Within r2SCAN+rVV10//rev-vdW-DF2, MoO2Br2* → MoO2Br* + Br* on Mo(110) precovered with 14.3 Al/nm² (1.12 nm² cell) (remark: the same calculation in rev-vdW-DF2 missed its lab check on clean surfaces' barriers) is found to have an energy of the transition state relative to the gas-phase reactant of -4.22 eV and an energy of the transition state less that on the clean surface, both relative to the gas of 1.52 eV.
Within RPBE//rev-vdW-DF2, H2O* dissociation to OH* + H* on PF3/Ir(111) with 2.9 PF3 species/nm² (1.03 nm² cell) (remark: any barrier to entering the layer is left out) is found to have an energy of the transition state relative to the gas-phase reactant of 0.91 eV.
Within RPBE//rev-vdW-DF2, the reaction HCOOH* → HCO* + OH* on Ru(0001) precovered with 3.1 Me-amd per nm² (1.59 nm² cell, Me-amd: N,N'-dimethylacetamidinate) (remark: any barrier to entering the layer is left out) is found to have an energy of the transition state relative to the gas-phase reactant of 1.70 eV.
Within optB88-vdW//rev-vdW-DF2, the CH3CH2OH* → CH2CH2OH* + H* step on the (111) facet of Rh precovered with 1.3 hfac per nm² (1.57 nm² cell, hfac: hexafluoroacetylacetonate) (remark: the same calculation in rev-vdW-DF2 missed its lab check on clean surfaces' barriers; any barrier to entering the layer is left out) is found to have an energy of the transition state relative to the gas-phase reactant of -0.54 eV.
scission of SiH3CH3* into CH3* and SiH3* on Si-terminated MoSi2 (112) in its tetragonal form, precovered with 12.1 O atoms per nm² (1.24 nm² cell) was studied in rev-vdW-DF2 (remark: this method missed its lab check on clean surfaces' barriers; the layer has a lower arrangement that the search missed; the surface itself rearranges; may include a further rebuilding of the surface; only an estimate, as no saddle converged), where its energy of the transition state relative to the gas-phase reactant equals 0.70 eV.
Within RPBE//rev-vdW-DF2, the decomposition of HCl* to Cl* and H* on the (110) surface of Al3Ti, Al-terminated and precovered with 11.4 Cl per nm² (1.4 nm² cell) (remark: the layer has a lower arrangement that the search missed; the surface itself rearranges; counts from the reactant's rearranged layer; the top may be too high, as its layer is in a higher form than the reactant's; may include a further rebuilding of the surface) is found to have an energy of the transition state relative to the gas-phase reactant of 1.07 eV and an energy of the transition state less that on the clean surface, both relative to the gas of 0.79 eV.
Within r2SCAN+rVV10//rev-vdW-DF2, the reaction Ni(acac)2* → Ni(CH3C(O)CHC(CH2)O)(acac)* + H* on Ni/Si-terminated NiSi(111) precovered with 3.9 CH3 per nm² (1.54 nm² cell, acac: acetylacetonate) (remark: the same calculation in rev-vdW-DF2 missed its lab check on clean surfaces' barriers; any barrier to entering the layer is left out) is found to have an energy of the transition state relative to the gas-phase reactant of -0.48 eV.